HfO8Pb6 (No. 225) was studied in r2SCAN meta-GGA, where its cell volume per atom equals 18.0 Å³ per atom. Within DFT (PBEsol), S3SeSn6Te2 (No. 8) is found to have a compression modulus of 47 GPa. Within DFT-LDA, RbCuO (I4/mmm) is found to have a calculated E_g (direct) of 1.080 eV. VCuPd2 (P4/mmm) was studied in r2SCAN meta-GGA, where its density of states within about 0.4 eV of the Fermi energy equals 0.827 states/eV per atom and its highest Γ-point phonon frequency of the simulation cell equals 259.9 cm^-1. ordered Mg0.25Cd0.25Zn0.5Se (No. 111) was studied in PET-MAD-S 1.6+D3(BJ) (machine-learned potential), where its second-order elastic constant C44 equals 29.67 GPa, its VRH Poisson's ratio equals 0.329, its polycrystalline longitudinal sound velocity equals 4.160 km s⁻¹, its polycrystalline shear wave velocity equals 2.099 km s⁻¹ and its Θ_D (elastic) equals 241.0 K. Within DFT (PBEsol), HfMgN4Sc2 (No. 10) (uniaxial strain ∥ [100]: +1%) is found to have a minimum optical phonon frequency ω_min at the Γ point (imaginary modes negative) of 125.9 cm^-1. Ag2CuPd3 (No. 164) was studied in EAM (force field), where its highest Γ-point phonon frequency of the simulation cell equals 188.2 cm^-1 and its alloy formation enthalpy from the Pm-3m parent compounds PdCu and PdAg equals 17.23 meV/atom. BiIn2O6Sb (No. 31) (+2% [001] uniaxial strain, lateral dimensions fixed) was studied in WC, where its calculated E_gap equals 1.87 eV.